Simulation summary

wurtzite-type ZnO(10-10), clean surface, reaction Zn(SCH3)* + CH3SH(g) → Zn(SCH3)2* + H* (on O) at a top Zn atom (originally bonded to 3 O), simulation cell with a 1.34 nm² cross-section parallel to the surface by HSE06-D3(BJ)//r2SCAN+rVV10 (remark: not checked against measurements; a state may be metastable) -> energy of reaction for ligand uptake -1.89 eV
5-fold site of α-AlF₃(01-12), reaction AlH2* + F* + SiH4(g) → AlH3* + SiH3F(g) at a top Al atom (originally bonded to 5 F), simulation cell with a 1.92 nm² cross-section parallel to the surface by r2SCAN+rVV10 (remark: not checked against measurements) -> energy of reaction for ligand uptake 1.23 eV
fluorinated α-Al₂O₃(0001), θ(F) = 15.3 nm⁻², reaction AlI2* + F* + SiI4(g) → AlI3* + SiFI3(g) at a top Al atom (originally bonded to 3 O and 3 F), simulation cell with a 1.37 nm² cross-section parallel to the surface by r2SCAN+rVV10 (remark: not checked against measurements) -> energy of reaction for ligand uptake 0.42 eV
chlorinated m-HfO₂(-111) with 9.2 Cl/nm², reaction Hf* + en(g) → Hf(en)* (en = ethylenediamine) at a top Hf atom (originally bonded to 4 O and 3 Cl), simulation cell with a 1.31 nm² cross-section parallel to the surface by r2SCAN+rVV10 (remark: not checked against measurements; includes the strain of a crowded layer; may include a rearrangement of the surface) -> energy of reaction for ligand uptake -2.38 eV
β-ZrF4(100), reaction ZrCl2* + F* + HCl(g) → ZrCl3* + HF(g) at a top Zr atom (originally bonded to 6 F), 1.54 nm² cell by r2SCAN+rVV10 (remark: not checked against measurements; a state may be metastable) -> energy of reaction for ligand uptake 0.60 eV
fluorinated monoclinic ZrO2(-111), with 18.0 F per nm², reaction ZrBr2* + F* + HBr(g) → ZrBr3* + HF(g) at a top Zr atom (originally bonded to already come out onto the surface, 6.4 Å from its site, and has 6 F), in a rebuilt form of the surface, 1.33 nm² cell by rev-vdW-DF2//r2SCAN+rVV10 (remark: not checked against measurements; a state may be metastable; the surface has many rebuilt forms, and lower ones may exist; the surface is metastable, as it has a lower form) -> energy of reaction for ligand uptake 0.26 eV
amorphous AlOF, reaction Al* + PMe3(g) → Al(PMe3)* at a top Al atom (originally bonded to 4 F and 2 O), in a rebuilt form of the surface, 1.39 nm² cell by rev-vdW-DF2//r2SCAN+rVV10 (remark: not checked against measurements; a state may be metastable; one site of one small amorphous model) -> energy of reaction for ligand uptake -0.84 eV
F-terminated β-Ga₂O₃(010) (11.6 F/nm²), reaction Ga* + F* + CH3OH(g) → Ga(OCH3)* + HF(g) at a top Ga atom (originally bonded to 3 F and 2 O), simulation cell with a 1.37 nm² cross-section parallel to the surface by r2SCAN+rVV10 (remark: not checked against measurements; the surface is metastable, as it has a lower form) -> energy of reaction for ligand uptake -0.17 eV
GaF3(01-12) at its fivefold site, reaction Ga* + F* + SiCl4(g) → GaCl* + SiFCl3(g) at a top Ga atom (originally bonded to 5 F), 2.01 nm² cell by rev-vdW-DF2//r2SCAN+rVV10 (remark: not checked against measurements; a state may be metastable) -> energy of reaction for ligand uptake -0.55 eV